the reaction MoF6* + Si* → MoF5* + SiF* on Mo/Si-terminated tetragonal MoSi2(110) by rev-vdW-DF2 (remark: this method puts whole depositions too far uphill) → ΔE_rxn (species adsorbed separately) -1.94 eV